| crystal | symmetry | theory | result |
|---|---|---|---|
| TiHfCN | P2/m | PBEsol | density 9.764 g/cm³; mean distance to the nearest neighbour 2.185 Å; lattice constant a 5.384 Å; lattice constant b 3.125 Å; lattice constant c 5.413 Å; β of the conventional cell 109.5 ° |
| PdNb3 | P4/mmm | r2SCAN | density 9.318 g/cm³; mean distance to the nearest neighbour 2.815 Å; lattice constant a 4.539 Å; lattice constant c 3.331 Å; shortest distance from Pd to another atom 2.815 Å |
| Lu2SiS | R-3m | r2SCAN | density 7.920 g/cm³; mean distance to the nearest neighbour 2.771 Å; lattice constant a 3.919 Å; lattice constant c 19.40 Å; mean distance from the Lu site to its 6 nearest neighbours 2.781 Å |
| In3GaAs3P | R3m | r2SCAN | density 5.267 g/cm³; mean distance to the nearest neighbour 2.551 Å; lattice constant a 4.205 Å; lattice constant c 41.38 Å; mean distance from the P site to its 4 nearest neighbours 2.531 Å |
| Ta2AgLiSe6 | R3 | r2SCAN | density 6.937 g/cm³; mean distance to the nearest neighbour 2.481 Å; lattice constant a 6.666 Å; lattice constant c 17.74 Å; mean distance from the Se site to its first shell of neighbours 2.642 Å |
| AlGaCuZr | Pmmm | r2SCAN | density 6.498 g/cm³; mean distance to the nearest neighbour 2.806 Å; lattice constant a 3.965 Å; lattice constant b 3.971 Å; lattice constant c 4.081 Å; mean distance from the Zr site to its 12 nearest neighbours 2.833 Å |
| BiHg4Sb7 | P3m1 | r2SCAN | density 8.524 g/cm³; mean distance to the nearest neighbour 3.018 Å; lattice constant a 8.590 Å; lattice constant c 5.681 Å; mean distance from Sb to its 6 nearest neighbours 3.076 Å; mean distance from Bi to its 6 nearest neighbours 3.141 Å |
| Ga6Sb3SeS2 | C2/m | PBEsol | density 6.194 g/cm³; mean distance to the nearest neighbour 2.685 Å; lattice constant a 6.600 Å; lattice constant b 11.39 Å; lattice constant c 6.965 Å; β of the conventional cell 108.5 ° |